DFT results

r2SCANh run on orthorhombic Mg4TiSiO8 (Pmn21, orthorhombic) finished: E_f = -3.10 eV per atom
r2SCAN meta-GGA run on BaAc2P2 (P4/nmm) finished: ρ_calc = 5.61 g/cm3, cohesive energy = 4.57 eV per atom, total DOS at the Fermi energy = 0.303 per eV per atom
r2SCAN+U run on orthorhombic CaCr2O4 (Cmcm, orthorhombic) finished: total magnetic moment per atom = 0.00 μ_B/atom
HSE06 hybrid DFT run on Cs4Na2Tl2Pb7 (P1) finished: theoretical direct gap E_g^dir = 1.14 eV